amorphous Ga2O3 (a-Ga2O3), 11 non-hydroxyl O atoms (those within 4 Å of the defect) at interstitial H (charge -1; as a hydroxyl; nearest metals Ga at 2.4 Å, Ga at 2.5 Å, Ga at 2.7 Å, Ga at 2.7 Å and Ga at 2.8 Å) by DFT (r2SCAN) (remark: not checked against measurements; a learned potential made the glass; metals trap two of the electrons; without the cell's charged background, about 0.2 eV higher per unit of positive charge) -> mean initial-state chemical shift in O 1s binding energy with respect to the same sites in the defect-free host -0.01 eV
amorphous Ga-Zn-O with Ga:Zn = 1:2, 11 non-hydroxyl O atoms (those within 4 Å of the defect) at interstitial H (charge -1; as a hydroxyl; nearest metals Zn at 2.5 Å, Ga at 2.5 Å, Zn at 2.6 Å, Ga at 2.7 Å and Zn at 2.8 Å) by DFT (r2SCAN) (remark: not checked against measurements; a learned potential made the glass; it may ionize in a larger cell; metals trap two of the electrons, and in HSE06 such forms are almost never as stable as charge +1; without the cell's charged background, about 0.2 eV higher per unit of positive charge) -> mean initial-state chemical shift in O 1s binding energy with respect to the same sites in the defect-free host -0.20 eV
amorphous In-Zn-O with In:Zn = 1:5, 14 non-hydroxyl O atoms (those within 4 Å of the defect) at two interstitial H from a split H2 (charge 0; as one H on metal and a hydroxyl; the metals nearest to either H are Zn at 1.6 Å, Zn at 2.4 Å, Zn at 2.5 Å, In at 2.6 Å and In at 2.7 Å) by DFT (r2SCAN) (remark: not checked against measurements; a learned potential made the glass; includes a lasting rearrangement of the glass) -> mean initial-state chemical shift in O 1s binding energy with respect to the same sites in the defect-free host 0.02 eV
amorphous In-Ga-Zn oxide (In:Ga:Zn = 1:1:2), 14 non-hydroxyl O atoms (those within 4 Å of the defect) at two interstitial H from a split H2 (charge 0; as one H on metal and a hydroxyl; the metals nearest to either H are Zn at 1.6 Å, Zn at 2.5 Å, In at 2.6 Å, In at 2.6 Å and In at 2.8 Å) by DFT (r2SCAN) (remark: not checked against measurements; a learned potential made the glass) -> mean initial-state chemical shift in O 1s binding energy with respect to the same sites in the defect-free host -0.03 eV
amorphous In-Ga-Zn oxide (In:Ga:Zn = 5:1:6), 21 O atoms (those within 4 Å of the defect) at an O vacancy with one H 3.3 Å away (charge -1; as H on metal; the missing O was bonded to 2 In and 2 Zn; the metals nearest to the vacant site are In at 1.6 Å, Zn at 1.8 Å, Zn at 2.0 Å, Zn at 2.3 Å and Zn at 3.6 Å) by DFT (r2SCAN) (remark: not checked against measurements; a learned potential made the glass; it may ionize in a larger cell; metals trap two of the electrons, and in HSE06 such forms are almost never as stable as charge +1; without the cell's charged background, about 0.2 eV higher per unit of positive charge) -> mean initial-state chemical shift in O 1s binding energy with respect to the same sites in the defect-free host -0.04 eV
amorphous In-Ga-Zn oxide (In:Ga:Zn = 2:1:3), 12 non-hydroxyl O atoms (those within 4 Å of the defect) at interstitial H (charge +1; as a hydroxyl; nearest metals Ga at 2.4 Å, In at 2.5 Å, Zn at 2.6 Å, Zn at 2.7 Å and In at 3.2 Å) by DFT (r2SCAN) (remark: not checked against measurements; a learned potential made the glass; includes a lasting rearrangement of the glass; without the cell's charged background, about 0.2 eV higher per unit of positive charge) -> mean initial-state chemical shift in O 1s binding energy with respect to the same sites in the defect-free host 0.10 eV
amorphous In-Ga-Zn oxide (In:Ga:Zn = 1:3:6), 12 O atoms (those within 4 Å of the defect) at interstitial H (charge -1; as H on metal; nearest metals Zn at 1.7 Å, Zn at 1.9 Å, Zn at 2.0 Å, Zn at 3.1 Å and Zn at 3.4 Å) by DFT (r2SCAN) (remark: not checked against measurements; a learned potential made the glass; usually not the lowest form at this charge; includes a lasting rearrangement of the glass; without the cell's charged background, about 0.2 eV higher per unit of positive charge) -> mean initial-state chemical shift in O 1s binding energy with respect to the same sites in the defect-free host 0.10 eV
a-In–Ga–Zn–O with cation ratio In:Ga:Zn = 3:1:1, 12 O atoms (those within 4 Å of the defect) at an O vacancy (charge +2; the missing O was bonded to 2 In and 2 Zn; nearest metals In at 2.0 Å, In at 2.2 Å, Zn at 2.6 Å, Zn at 2.9 Å and Zn at 3.1 Å) by DFT (r2SCAN) (remark: not checked against measurements; a learned potential made the glass; includes a lasting rearrangement of the glass; without the cell's charged background, about 0.2 eV higher per unit of positive charge) -> mean initial-state chemical shift in O 1s binding energy with respect to the same sites in the defect-free host 0.25 eV